{"formula": "Sn2La3BiPb2O12", "sg": "R3", "xc": "r2SCAN meta-GGA", "hole effective mass (harmonic mean over directions) [m₀]": 1.787}
{"formula": "Sn5Ge3Si4", "sg": "Pm, no. 6", "case": "P at the Si position (next to 2 Ge and 2 Si), substitution level 1/8", "xc": "PET-OMat-S (machine-learned potential)", "substitution energy E_sub [eV]": 0.26}
{"formula": "CsVN2", "sg": "Fd-3m, no. 227", "case": "Zr at the vanadium position, substitution level 1/8", "xc": "HSE06 hybrid DFT", "remark": "doubtful: the moment doesn't fit the electron count, so bands are partly filled on this k-mesh", "calculated largest Eg near the Fermi energy [eV]": 1.223, "calculated ε(lowest unoccupied) − ε(highest occupied) [eV]": 0.000, "net spin magnetisation per cell [μ_B]": 0.750, "maximum spin magnetic moment on a single atom [μ_B]": 0.097}
{"formula": "BaCoSi (100) surface", "sg": "P4/nmm, no. 129", "case": "film thickness 3.9 Å", "xc": "GAM", "near-Fermi-level density of states (DOS, window half-width ≈ 0.2 eV) [states/eV per atom]": 0.546, "spin polarization near the Fermi level [%]": 43.02, "maximum spin magnetic moment on a single atom [μ_B]": 0.070}
{"formula": "In5Bi (10-10) surface", "sg": "R32, no. 155", "case": "film thickness 6.6 Å", "xc": "r2SCAN meta-GGA", "remark": "doubtful: the cells may differ in a second way, such as a distortion that only some of them made, so their differences needn't come from the stated change", "vacuum work function [eV]": 4.00}
{"formula": "CdHgZn6Te8", "sg": "Cm, no. 8", "xc": "r²SCAN+D3(BJ)", "remark": "doubtful: it includes the strain energy of another functional's geometry", "formation energy [eV per atom]": -0.46}
{"formula": "Mg2Si (magnesium silicide)", "sg": "Fm-3m, no. 225", "case": "(111)-oriented surface, film thickness 14.6 Å", "xc": "DFT-LDA", "ionisation energy [eV]": 3.48}
{"formula": "CaPd6Cu6", "sg": "C2/m", "case": "neutral Cu vacancy (site 1 of 2), 26-atom cell, from the pure elements", "xc": "MACE-MPA-0 (machine-learned potential)", "formation energy [eV]": 1.24}
{"formula": "La4Ti2Zn2Bi3AsO4", "sg": "Fmm2, no. 42", "xc": "DFT (PBEsol)", "remark": "doubtful: the cell and its end members may not have kept one structure", "energy relative to the composition-weighted average of La2TiZnAs2O2 and La2TiZnBi2O2 in their P-4m2 forms [meV per atom]": 8.578}
{"formula": "CrB-type ScSi", "sg": "Cmcm", "xc": "DFT-LDA", "near-Fermi-level density of states (DOS, window half-width ≈ 0.4 eV) [states/eV per atom]": 0.546}
{"formula": "delta-Pd2Al3", "case": "W at the Pd position, substitution level 1/18", "xc": "r2SCAN meta-GGA", "cell parameter a [Å]": 4.224, "unit cell dimension c [Å]": 5.189, "⟨d⟩ from the doped site to its 11 NNs [Å]": 2.692, "relative change in mean atomic volume [%]": 0.783}
{"formula": "Mo4ReS8Se2", "sg": "Cm, no. 8", "case": "two-dimensional structure, thickness 1 layer", "xc": "optB86b-vdW", "remark": "doubtful: the average over energy may be far from the value at the Fermi level itself, and can even change the other way", "near-Fermi-level density of states (DOS, window half-width ≈ 0.2 eV) [states/eV per atom]": 0.583}